Formula & Symmetry & Case & Method & Strain energy per atom [meV atom⁻¹] & ⟨σ∥⟩ (tension positive) [GPa] \\
\hline
C6N4 (tetracyanoethylene) & P21/c & biaxial ε∥ = -0.8%, (010) plane & SevenNet-l3i5+D3(BJ) (machine-learned potential) & 0.108 & -0.138 \\
Mo2Si4TaTi & Pmm2 & biaxial ε∥ = -2.4%, (100) plane & SevenNet-0 (machine-learned potential) & 9.658 & -3.779 \\